First-principles data

Q: What does the study of a defect in HSE06 (with r2SCAN+rVV10's lattice and size correction) give for a titanium-for-bismuth substitution (Ti_Bi) in monoclinic Bi₄Sb₂S₉ in C2/c?
A: The HSE06 donor ionization energy is 0.90 eV, the defect acceptor charge transition level (CTL) relative to EV from the HSE06 hybrid functional is 1.82 eV and the ionisation energy of the defect's deepest level with respect to the nearer band edge (HSE06) is 0.90 eV.

Task: estimate the the study of a defect in HSE06 (with r2SCAN's lattice and size correction) result for Ho-site Sn in tetragonal Ho<sub>2</sub>Ba<sub>3</sub>O<sub>6</sub> in I4/mmm (remark: 4f levels left out).
Answer: HSE06 donor ionization energy 1.22 eV, defect acceptor charge transition level (CTL) relative to EV from the HSE06 hybrid functional 2.77 eV and ionisation energy of the defect's deepest level with respect to the nearer band edge (HSE06) 1.22 eV